DFT-r2SCAN predicts that trigonal Ta6Si2O9N2 [P-3m1, no. 164] has an average volume per atom of 11.4 Å³/atom.
DFT-r2SCAN predicts that a triclinic Zn(OH)2·H2O(001) slab [P1, no. 1] has an E_surf of 0.34 J/m2.
r2SCAN+rVV10 predicts that hexagonal cesium gallium antimonide Cs3Ga2Sb3 [P-62m, no. 189] has a net spin moment of 0.00 μB per atom.
DFT-r2SCAN gives cubic zirconium niobium nitride Zr6NbN8 [Fm-3m, no. 225] a net spin moment of 0.00 μB per atom.